Relaxed structures from a DFT study of these cases:
- an O vacancy with added N near the interface of monoclinic HfO2(001) on amorphous SiO2
- an O vacancy near the interface of monoclinic HfO2(001) on amorphous SiO2

They can include metastable forms and reference structures, such as a clean host or a free molecule. Learned potentials proposed many of the starting structures, and made any amorphous part.

A periodic cell (Hf50NO177Si39, net moment 1 μB), relaxed in r2SCAN:
267
Lattice="11.4649 0 0 0.1224 11.5557 0 0 0 26.6217" pbc="T T T"
O 10.49 1.826 0.103
O 0.529 4.072 0.053
O 2.878 8.635 0.091
O 7.936 8.837 0.12
O 3.447 11.312 0.091
O 1.167 6.725 0.202
O 6.145 4.157 0.302
O 2.775 2.287 0.514
O 9.647 5.289 0.541
O 0.587 9.303 0.512
O 7.449 0.246 0.626
Hf 5.674 11.4 0.697
O 5.456 7.006 0.762
Hf 3.545 6.775 0.957
Hf 9.995 9.011 0.98
Hf 0.777 2.227 1.223
Hf 7.754 4.487 1.24
Hf 9.121 0.781 1.403
Hf 4.724 3.187 1.389
Hf 0.134 5.577 1.586
Hf 2.406 10.091 1.551
Hf 6.824 7.981 1.684
O 1.189 0.306 1.775
O 8.307 2.683 1.807
O 3.608 4.891 1.752
O 5.858 9.722 1.895
O 10.634 7.35 2.006
O 5.475 1.442 2.366
O 10.131 10.685 2.4
O 0.916 3.767 2.544
O 7.75 6.159 2.466
O 3.293 8.351 2.569
O 10.815 1.743 2.743
O 8.617 8.664 2.729
O 6.296 4.017 2.824
O 1.682 6.271 2.821
O 3.862 10.963 2.775
O 3.549 2.85 3.237
O 10.336 5.113 3.241
O 8.144 0.555 3.289
O 1.25 9.731 3.277
O 5.893 7.576 3.504
Hf 7.147 2.292 3.689
Hf 2.623 4.615 3.701
Hf 9.499 6.966 3.716
Hf 0.338 11.554 3.657
Hf 4.84 9.347 3.751
Hf 3.978 1.049 4.032
Hf 1.777 7.928 4.134
Hf 8.672 10.297 4.101
Hf 10.864 3.349 4.159
Hf 6.323 5.683 4.178
O 1.941 0.783 4.408
O 8.859 3.035 4.507
O 4.325 5.389 4.476
O 6.659 10.027 4.46
O 11.232 7.553 4.568
O 5.872 1.309 5.037
O 10.554 10.545 5.049
O 1.315 3.63 5.102
O 8.227 5.923 5.12
O 3.653 8.242 5.163
O 11.155 1.463 5.342
O 6.605 3.775 5.388
O 2.067 6.072 5.418
O 8.954 8.381 5.38
O 4.376 10.719 5.351
O 3.601 2.034 5.911
O 1.369 8.962 5.929
O 8.286 11.292 5.933
O 10.505 4.372 5.971
O 5.963 6.583 6.061
Hf 1.598 1.73 6.289
Hf 6.285 10.954 6.301
Hf 8.485 4.049 6.352
Hf 3.932 6.351 6.382
Hf 10.856 8.612 6.35
Hf 9.911 0.41 6.714
Hf 5.326 2.739 6.719
Hf 3.114 9.645 6.75
Hf 0.782 5.055 6.792
Hf 7.707 7.339 6.795
O 2.141 11.436 7.043
O 8.977 2.23 7.135
O 4.37 4.523 7.136
O 6.722 9.117 7.105
O 11.321 6.847 7.24
O 10.888 10.27 7.648
O 6.221 1.039 7.661
O 1.661 3.344 7.709
O 8.584 5.645 7.773
O 4.012 7.947 7.773
O 4.788 10.512 7.936
O 0.107 1.284 7.956
O 7.024 3.619 7.999
O 2.451 5.912 8.044
O 9.358 8.187 8.043
O 8.836 0.077 8.528
O 4.292 2.423 8.547
O 2.016 9.291 8.52
O 11.172 4.7 8.643
O 6.676 7.028 8.693
Hf 7.922 1.869 8.912
Hf 5.674 8.801 8.95
Hf 1.094 11.104 8.883
Hf 3.335 4.2 8.975
Hf 10.238 6.506 9.079
Hf 4.713 0.588 9.291
Hf 0.173 2.879 9.379
Hf 7.113 5.197 9.44
Hf 9.386 9.827 9.364
Hf 2.496 7.544 9.463
O 2.715 0.24 9.67
O 7.399 9.529 9.735
O 9.648 2.434 9.879
O 5.105 4.886 9.861
O 0.53 7.096 9.933
O 11.267 10.113 10.21
O 6.603 0.83 10.256
O 2.046 3.149 10.29
O 8.982 5.362 10.397
O 4.436 7.73 10.401
O 0.47 0.978 10.549
O 7.343 3.285 10.541
O 5.141 10.223 10.52
O 2.839 5.599 10.633
O 9.691 7.91 10.745
O 4.331 1.595 11.083
O 2.109 8.811 11.132
O 8.975 10.949 11.146
O 11.281 3.821 11.304
Hf 2.325 1.196 11.534
O 6.73 6.11 11.527
Hf 9.231 3.628 11.605
Hf 4.722 5.924 11.632
Hf 7.061 10.462 11.609
Hf 0.106 8.255 11.724
Hf 6.143 2.189 11.801
Hf 10.757 11.542 11.838
Hf 3.857 9.454 11.914
Hf 1.587 4.572 12.017
Hf 8.407 7.038 12.398
O 7.518 8.761 12.39
O 3.02 11.127 12.36
O 5.023 3.835 12.483
O 1.452 6.842 12.59
O 11.014 9.845 12.718
O 9.652 1.65 12.814
O 7.219 0.669 12.888
O 2.549 2.876 12.85
O 3.987 7.715 13.02
O 7.63 3.078 13.056
O 9.402 4.961 13.079
O 5.46 10.505 13.092
O 0.701 0.658 13.156
O 10.457 7.146 13.229
O 3.357 5.393 13.256
Si 4.007 3.097 13.547
O 4.783 1.588 13.622
Si 2.716 6.849 13.62
Si 8.259 1.705 13.659
N 0.654 4.997 13.772
Si 10.578 5.654 13.987
Si 5.034 0.039 14.253
O 1.6 9.815 14.276
O 8.058 6.911 14.377
Si 0.835 11.284 14.472
O 3.886 3.521 15.057
O 2.312 7.399 15.091
O 3.931 11.02 15.096
O 10.791 11.027 15.065
O 8.204 1.676 15.283
O 6.146 0.234 15.398
Si 1.605 8.789 15.547
O 8.947 9.12 15.525
O 10.277 5.322 15.558
O 1.527 0.412 15.72
Si 8.217 7.672 15.774
O 11.515 8.632 15.95
Si 10.339 9.769 15.998
Si 6.889 1.383 16.241
Si 2.901 11.117 16.322
O 5.994 2.736 16.429
O 6.757 7.859 16.419
Si 4.602 3.585 16.489
O 2.428 9.596 16.702
O 4.782 5.161 16.781
O 9.04 6.941 17
Si 10.219 5.839 17.089
O 3.527 2.973 17.518
O 0.161 6.513 17.531
O 10.205 10.306 17.5
O 3.417 0.321 17.584
O 7.202 0.787 17.71
O 4.565 7.713 17.667
Si 6.075 8.322 17.791
Si 4.204 6.147 17.935
O 6.307 9.91 17.869
O 2.626 5.978 18.127
O 9.97 4.7 18.258
Si 3.073 1.697 18.381
O 1.495 1.715 18.696
Si 7.021 11.087 18.72
Si 1.196 6.353 18.755
Si 10.05 10.581 19.069
O 6.653 7.705 19.192
O 4.984 5.664 19.267
O 10.735 0.372 19.43
O 8.455 10.69 19.383
O 1.312 7.719 19.595
O 3.967 1.746 19.709
Si 10.698 4.384 19.706
O 0.647 5.178 19.72
Si 0.373 1.468 19.845
O 10.736 9.383 19.923
O 5.932 11.389 19.873
O 11.001 2.832 19.993
Si 6.148 6.441 20.066
O 7.395 5.468 20.339
O 1.812 10.124 20.447
Si 0.721 8.912 20.484
Si 4.809 0.791 20.695
O 9.805 4.867 20.97
O 1.169 1 21.201
O 5.831 1.711 21.529
O 5.471 6.829 21.498
Si 8.33 5.017 21.579
Si 2.184 11.236 21.583
O 3.789 11.547 21.56
O 5.22 4.196 21.985
O 0.556 8.464 22.039
O 7.747 3.593 22.158
Si 6.244 3.002 22.382
Si 5.029 5.699 22.572
O 8.292 6.184 22.727
O 1.7 10.602 23.019
O 3.535 5.826 23.108
Si 0.74 9.316 23.402
O 6.06 2.483 23.915
O 5.989 5.815 23.872
O 10.764 9.786 23.945
Si 7.378 6.591 24.021
O 10.128 0.681 24.326
O 7.097 8.154 24.278
O 11.236 2.968 24.415
O 1.694 4.683 24.36
O 8.271 10.399 24.502
O 3.53 1.42 24.589
Si 3.207 5.171 24.564
O 1.333 8.393 24.59
O 10.688 5.481 24.76
Si 9.803 10.746 24.8
Si 4.803 2.426 24.908
O 4.123 3.881 24.939
Si 0.321 4.346 25.065
Si 11.089 1.594 25.204
O 8.125 6.011 25.346
Si 7.264 9.407 25.308
O 1.124 1.05 25.667
O 3.446 6.218 25.713
O 5.933 10.194 25.728
Si 9.677 6.202 25.79
Si 2.757 1.081 25.977
O 10.131 7.713 26.007
Si 1.379 8.208 26.191
O 5.212 1.823 26.377
O 9.972 10.752 26.419

A periodic cell (Hf50NO177Si39, charge +1), relaxed in r2SCAN:
267
Lattice="11.4649 0 0 0.1224 11.5557 0 0 0 26.6217" pbc="T T T"
O 10.489 1.822 0.101
O 0.53 4.07 0.054
O 2.881 8.636 0.086
O 7.936 8.825 0.107
O 3.445 11.312 0.087
O 1.178 6.724 0.212
O 6.144 4.156 0.307
O 2.782 2.286 0.516
O 9.645 5.29 0.534
O 0.588 9.299 0.512
O 7.453 0.236 0.632
Hf 5.677 11.39 0.667
O 5.46 6.998 0.757
Hf 3.547 6.774 0.938
Hf 9.993 9.011 0.967
Hf 0.778 2.227 1.217
Hf 7.755 4.489 1.239
Hf 9.123 0.784 1.399
Hf 4.717 3.186 1.38
Hf 2.4 10.091 1.542
Hf 0.129 5.577 1.581
Hf 6.82 7.986 1.671
O 1.179 0.302 1.773
O 8.301 2.683 1.813
O 3.6 4.896 1.754
O 5.84 9.719 1.883
O 10.627 7.349 2.006
O 5.47 1.446 2.371
O 10.127 10.688 2.401
O 0.907 3.768 2.546
O 7.746 6.163 2.464
O 3.28 8.348 2.568
O 10.809 1.748 2.742
O 8.608 8.672 2.722
O 6.292 4.023 2.829
O 1.661 6.268 2.838
O 3.849 10.964 2.775
O 3.54 2.852 3.234
O 10.322 5.112 3.242
O 8.146 0.561 3.297
O 1.245 9.733 3.285
O 5.889 7.58 3.503
Hf 0.325 11.551 3.647
Hf 7.138 2.291 3.683
Hf 2.613 4.614 3.694
Hf 9.486 6.967 3.703
Hf 4.827 9.345 3.739
Hf 3.976 1.05 4.015
Hf 1.76 7.928 4.129
Hf 8.659 10.297 4.092
Hf 10.852 3.35 4.153
Hf 6.31 5.687 4.169
O 1.932 0.797 4.395
O 6.642 10.05 4.449
O 8.847 3.038 4.519
O 4.31 5.393 4.483
O 11.214 7.557 4.572
O 5.862 1.312 5.045
O 1.301 3.631 5.107
O 8.213 5.925 5.121
O 10.537 10.542 5.052
O 3.637 8.243 5.162
O 11.139 1.459 5.339
O 4.354 10.721 5.344
O 6.588 3.78 5.399
O 2.048 6.07 5.436
O 8.931 8.386 5.37
O 3.595 2.041 5.909
O 1.353 8.948 5.949
O 10.495 4.368 5.988
O 8.269 11.29 5.953
O 5.947 6.576 6.065
Hf 1.596 1.732 6.256
Hf 8.471 4.062 6.348
Hf 10.833 8.613 6.34
Hf 6.261 10.969 6.288
Hf 3.919 6.36 6.375
Hf 9.886 0.416 6.701
Hf 5.312 2.751 6.72
Hf 3.097 9.653 6.735
Hf 0.766 5.064 6.794
Hf 7.689 7.352 6.778
O 2.101 11.433 7.023
O 6.669 9.113 7.069
O 8.975 2.249 7.159
O 4.345 4.534 7.157
O 11.287 6.836 7.242
O 6.211 1.061 7.677
O 1.642 3.339 7.724
O 10.867 10.28 7.652
O 8.565 5.657 7.776
O 3.987 7.956 7.774
O 0.09 1.3 7.939
O 4.758 10.54 7.922
O 7.009 3.627 8.013
O 9.337 8.2 8.024
O 2.428 5.915 8.063
O 2.024 9.321 8.549
O 8.873 0.133 8.568
O 4.25 2.442 8.552
O 11.159 4.695 8.704
O 6.662 7.053 8.694
Hf 7.918 1.893 8.922
Hf 5.653 8.822 8.926
Hf 1.075 11.104 8.871
Hf 3.306 4.218 8.973
Hf 10.207 6.509 9.075
Hf 4.681 0.604 9.276
Hf 0.14 2.827 9.3
Hf 7.079 5.222 9.425
Hf 9.382 9.83 9.354
Hf 2.489 7.555 9.462
O 2.663 0.319 9.642
O 7.372 9.618 9.647
O 9.652 2.564 9.935
O 5.07 4.893 9.865
O 0.511 7.118 9.916
O 11.271 10.136 10.221
O 6.568 0.856 10.259
O 1.88 3.263 10.369
O 8.922 5.402 10.415
O 4.436 7.75 10.408
O 5.095 10.249 10.492
O 0.411 1.027 10.556
O 7.294 3.299 10.576
O 2.845 5.639 10.66
O 9.655 7.961 10.698
O 4.276 1.627 11.077
O 2.108 8.743 11.178
O 8.957 10.921 11.158
Hf 2.28 1.186 11.544
O 6.682 6.101 11.49
O 11.12 4.216 11.641
Hf 4.715 5.923 11.646
Hf 7.018 10.481 11.557
Hf 9.062 3.64 11.683
Hf 0.11 8.21 11.716
Hf 6.082 2.168 11.814
Hf 3.877 9.422 11.912
Hf 10.738 11.495 11.852
Hf 1.676 4.591 12.065
O 7.328 8.727 12.241
Hf 8.36 7.072 12.299
O 2.979 11.088 12.284
O 4.987 3.853 12.527
O 1.399 6.771 12.692
O 10.984 9.784 12.72
O 9.594 1.643 12.778
O 7.179 0.622 12.886
O 2.557 2.853 12.868
O 10.434 6.99 13.042
O 3.994 7.643 13.015
O 0.698 0.653 13.137
O 7.551 3.013 13.098
O 8.962 5.067 13.117
O 5.42 10.491 13.079
N 11.428 4.284 13.18
O 3.226 5.342 13.374
O 4.786 1.567 13.614
Si 4.002 3.064 13.589
Si 8.224 1.64 13.665
Si 2.7 6.866 13.657
Si 10.376 5.519 13.804
Si 5.034 0.015 14.258
O 8.1 7.138 14.295
O 1.594 9.846 14.286
Si 0.846 11.322 14.483
O 10.79 11.082 15.042
O 3.851 3.44 15.105
O 2.299 7.437 15.115
O 3.911 11.012 15.074
O 8.203 1.621 15.285
O 6.133 0.211 15.409
O 10.591 5.353 15.4
Si 1.589 8.832 15.568
O 8.933 9.235 15.648
O 1.544 0.454 15.719
Si 8.266 7.743 15.754
O 11.495 8.693 15.954
Si 10.356 9.864 16.039
Si 6.886 1.356 16.256
Si 2.911 11.145 16.325
O 6.006 2.721 16.423
Si 4.616 3.571 16.515
O 6.827 7.816 16.457
O 4.797 5.159 16.732
O 2.417 9.635 16.719
O 9.146 6.872 16.829
Si 10.369 5.838 16.96
O 0.256 6.563 17.464
O 10.319 10.45 17.524
O 3.478 0.352 17.553
O 3.566 2.999 17.589
O 4.602 7.714 17.634
O 7.203 0.779 17.726
Si 6.111 8.316 17.797
Si 4.243 6.149 17.9
O 6.34 9.904 17.855
O 10.104 4.691 18.122
O 2.668 5.987 18.105
Si 3.117 1.69 18.41
O 1.538 1.657 18.712
Si 1.251 6.405 18.727
Si 7.044 11.068 18.732
Si 10.092 10.624 19.104
O 5.021 5.65 19.221
O 6.664 7.714 19.21
O 8.488 10.678 19.372
O 10.739 0.409 19.55
Si 10.749 4.414 19.631
O 1.376 7.776 19.556
O 4.01 1.71 19.734
O 0.667 5.255 19.695
Si 0.422 1.488 19.884
O 10.776 9.393 19.907
O 5.958 11.343 19.893
O 11.092 2.88 19.957
Si 6.156 6.431 20.055
O 7.394 5.45 20.317
Si 0.766 8.942 20.473
O 1.836 10.171 20.456
Si 4.854 0.76 20.724
O 9.803 4.875 20.864
O 1.228 1.044 21.243
O 5.894 1.682 21.533
Si 8.354 5.008 21.538
O 5.46 6.804 21.478
Si 2.219 11.258 21.614
O 3.831 11.54 21.604
O 5.244 4.166 21.971
O 0.597 8.474 22.023
O 7.783 3.588 22.142
Si 6.284 2.988 22.376
Si 5.043 5.669 22.555
O 8.321 6.176 22.69
O 1.718 10.609 23.038
O 3.551 5.792 23.099
Si 0.758 9.316 23.396
O 6.016 5.798 23.844
O 6.083 2.481 23.914
O 10.776 9.78 23.934
Si 7.403 6.58 23.984
O 10.136 0.675 24.321
O 7.114 8.142 24.252
O 11.227 2.971 24.415
O 1.713 4.655 24.365
O 8.282 10.391 24.492
O 3.543 1.421 24.587
Si 3.222 5.155 24.559
O 1.336 8.384 24.587
O 10.715 5.491 24.759
Si 9.813 10.739 24.789
Si 4.823 2.421 24.902
O 4.146 3.876 24.955
Si 0.332 4.342 25.063
Si 11.089 1.594 25.199
O 8.145 6.004 25.314
Si 7.274 9.392 25.285
O 1.128 1.064 25.669
O 3.45 6.216 25.7
O 5.943 10.182 25.711
Si 9.687 6.201 25.777
Si 2.762 1.085 25.971
O 10.141 7.712 26.006
Si 1.38 8.205 26.186
O 5.224 1.815 26.375
O 9.976 10.747 26.412

A periodic cell (Hf50NO177Si39, charge +1), relaxed in r2SCAN:
267
Lattice="11.4649 0 0 0.1224 11.5557 0 0 0 26.6217" pbc="T T T"
O 0.508 4.065 0.021
O 2.866 8.631 0.042
O 10.464 1.817 0.064
O 7.918 8.856 0.102
O 3.426 11.302 0.075
O 1.185 6.699 0.208
O 6.071 4.155 0.272
O 2.74 2.279 0.473
O 0.57 9.276 0.476
O 7.437 0.259 0.582
O 9.626 5.265 0.55
Hf 5.662 11.411 0.637
O 5.471 7.009 0.694
Hf 3.561 6.773 0.866
Hf 9.969 9.014 0.944
Hf 0.745 2.228 1.191
Hf 7.689 4.507 1.197
Hf 9.091 0.806 1.375
Hf 4.661 3.184 1.351
Hf 2.372 10.082 1.515
Hf 0.102 5.571 1.567
O 1.152 0.307 1.749
O 3.56 4.915 1.723
Hf 6.796 8.006 1.658
O 8.261 2.707 1.779
O 5.805 9.739 1.856
O 10.599 7.351 1.98
O 5.426 1.45 2.336
O 7.709 6.171 2.44
O 10.085 10.7 2.364
O 0.87 3.765 2.519
O 3.246 8.342 2.528
O 10.773 1.75 2.72
O 8.58 8.679 2.701
O 6.247 4.035 2.797
O 1.602 6.261 2.848
O 3.794 10.961 2.776
O 3.487 2.856 3.194
O 10.296 5.125 3.237
O 1.197 9.734 3.235
O 8.096 0.574 3.257
O 5.84 7.587 3.463
Hf 0.175 0.002 3.623
Hf 7.096 2.308 3.656
Hf 2.577 4.627 3.674
Hf 9.459 6.978 3.683
Hf 4.789 9.358 3.72
Hf 3.924 1.061 3.999
Hf 10.811 3.359 4.132
Hf 6.276 5.699 4.144
Hf 1.728 7.939 4.096
Hf 8.62 10.318 4.067
O 1.884 0.8 4.393
O 6.607 10.045 4.44
O 8.804 3.046 4.497
O 4.277 5.399 4.462
O 11.179 7.581 4.547
O 5.816 1.334 5.014
O 10.496 10.566 5.024
O 1.258 3.657 5.079
O 8.177 5.944 5.102
O 3.598 8.268 5.13
O 11.099 1.485 5.336
O 8.895 8.408 5.343
O 4.33 10.746 5.334
O 6.55 3.803 5.373
O 2.021 6.094 5.424
O 3.54 2.074 5.872
O 1.312 9.01 5.883
O 8.233 11.328 5.911
O 10.45 4.385 5.963
O 5.91 6.62 6.026
Hf 1.541 1.765 6.264
Hf 8.429 4.077 6.328
Hf 10.798 8.661 6.3
Hf 6.232 10.992 6.275
Hf 3.888 6.363 6.357
Hf 9.846 0.454 6.696
Hf 5.254 2.774 6.69
Hf 3.052 9.684 6.7
Hf 0.728 5.077 6.758
Hf 7.654 7.371 6.755
O 2.087 11.483 7.032
O 8.913 2.268 7.145
O 4.306 4.549 7.135
O 6.675 9.159 7.099
O 11.256 6.871 7.193
O 10.82 10.319 7.633
O 6.154 1.079 7.651
O 1.588 3.381 7.691
O 3.954 7.988 7.735
O 8.525 5.677 7.767
O 4.727 10.549 7.934
O 0.042 1.328 7.97
O 6.945 3.654 7.993
O 9.303 8.235 7.981
O 2.402 5.933 8.052
O 1.942 9.329 8.446
O 8.758 0.124 8.528
O 4.201 2.447 8.514
O 6.597 7.053 8.649
O 11.109 4.737 8.654
Hf 7.833 1.908 8.904
Hf 5.618 8.836 8.92
Hf 1.049 11.147 8.861
Hf 3.222 4.203 8.981
Hf 10.203 6.55 8.996
Hf 4.64 0.631 9.278
Hf 9.329 9.866 9.317
Hf 0.086 2.913 9.391
Hf 6.999 5.231 9.405
Hf 2.479 7.601 9.374
O 2.642 0.296 9.675
O 0.506 7.184 9.829
O 7.354 9.509 9.757
O 9.542 2.522 9.907
O 4.981 4.929 9.857
O 11.21 10.147 10.195
O 6.516 0.878 10.261
O 1.921 3.185 10.278
O 8.88 5.449 10.429
O 4.368 7.738 10.361
O 5.111 10.241 10.52
O 0.376 1.01 10.569
O 7.244 3.351 10.557
O 9.623 7.975 10.608
O 2.683 5.629 10.721
O 4.226 1.717 11.047
O 2.112 8.973 10.984
O 8.923 10.955 11.147
O 11.162 3.877 11.401
O 6.63 6.191 11.439
Hf 2.228 1.293 11.527
Hf 9.117 3.649 11.628
Hf 4.619 5.949 11.624
Hf 0.191 8.355 11.577
Hf 7.051 10.383 11.644
Hf 6.038 2.21 11.796
Hf 3.816 9.521 11.889
Hf 10.706 11.518 11.861
Hf 8.481 6.969 12.042
Hf 1.349 4.852 12.16
O 3.002 11.213 12.331
O 10.678 6.649 12.439
O 7.593 8.681 12.448
O 4.908 3.926 12.536
O 1.556 7.211 12.633
O 10.952 9.793 12.719
O 9.586 1.662 12.797
O 7.145 0.641 12.869
O 2.381 3.035 12.856
O 7.539 3.034 13.05
O 4.091 7.734 13.007
O 5.426 10.503 13.085
O 0.656 0.672 13.166
O 8.833 5.103 13.171
O 3.101 5.459 13.382
Si 3.867 3.148 13.548
N 11.305 5.735 13.49
O 4.687 1.631 13.558
Si 8.187 1.666 13.634
Si 2.764 7.025 13.671
Si 4.988 0.086 14.202
O 1.598 9.869 14.329
Si 9.867 5.575 14.37
Si 0.85 11.343 14.507
O 9.043 6.989 14.687
O 3.737 3.423 15.099
O 10.816 11.046 15.102
O 3.887 11.091 15.054
O 2.426 7.516 15.174
O 6.095 0.282 15.35
O 8.176 1.676 15.256
Si 1.685 8.882 15.632
O 1.532 0.5 15.743
O 10.13 4.831 15.802
Si 8.672 7.669 16.136
O 0.161 8.704 16.141
O 9.085 9.226 16.054
Si 6.852 1.407 16.208
Si 10.527 9.919 16.234
Si 2.934 11.231 16.333
O 5.955 2.761 16.384
Si 4.55 3.588 16.479
O 7.114 7.612 16.514
O 4.728 5.183 16.64
O 2.514 9.713 16.757
Si 10.412 5.524 17.277
O 9.444 6.829 17.29
O 0.467 6.065 17.428
O 3.505 0.445 17.551
O 3.567 3.064 17.643
O 4.796 7.69 17.587
O 7.193 0.805 17.66
O 10.61 10.636 17.655
Si 6.312 8.248 17.782
O 6.549 9.836 17.764
Si 4.387 6.144 17.9
O 2.861 6.067 18.361
Si 3.153 1.742 18.467
O 10.157 4.533 18.544
Si 7.119 11.073 18.65
O 1.585 1.705 18.836
Si 1.34 6.324 18.78
O 5.331 5.567 19.078
O 6.817 7.708 19.239
Si 10.187 10.764 19.203
O 8.57 10.785 19.318
O 1.186 7.811 19.377
O 10.771 0.55 19.736
O 4.079 1.702 19.77
O 5.999 11.298 19.787
O 0.796 5.303 19.911
Si 10.916 4.404 20.009
Si 6.332 6.384 20.043
O 10.787 9.519 20.038
Si 0.557 1.504 20.086
O 11.355 2.92 20.405
O 7.595 5.467 20.4
Si 0.774 8.928 20.454
O 1.933 10.08 20.451
Si 4.951 0.706 20.693
O 9.959 4.886 21.215
O 1.405 0.934 21.352
O 5.494 6.713 21.403
O 6.017 1.614 21.496
Si 2.37 11.123 21.636
O 3.977 11.422 21.577
Si 8.436 5.006 21.704
O 5.277 4.099 21.913
O 0.648 8.39 21.986
O 7.813 3.577 22.226
Si 6.317 2.935 22.365
Si 5.047 5.6 22.494
O 8.319 6.178 22.834
O 3.541 5.734 23.005
O 1.868 10.449 23.043
Si 0.805 9.231 23.368
O 5.969 5.746 23.821
O 6.037 2.434 23.888
O 10.842 9.787 23.873
Si 7.325 6.551 24.073
O 10.115 0.658 24.28
O 1.644 4.737 24.32
O 7.019 8.108 24.308
O 11.244 2.946 24.38
O 8.312 10.307 24.427
Si 3.184 5.154 24.487
O 3.502 1.379 24.555
O 1.304 8.273 24.567
O 10.611 5.435 24.749
Si 9.835 10.702 24.736
Si 4.766 2.398 24.863
O 4.068 3.843 24.875
Si 0.29 4.338 25.034
Si 11.07 1.571 25.165
Si 7.262 9.398 25.273
O 8.047 5.977 25.425
O 1.096 1.015 25.639
O 3.462 6.21 25.625
O 5.947 10.227 25.668
Si 9.629 6.17 25.796
Si 2.725 1.059 25.946
O 10.092 7.682 25.989
Si 1.366 8.173 26.17
O 5.173 1.816 26.343
O 9.979 10.721 26.358
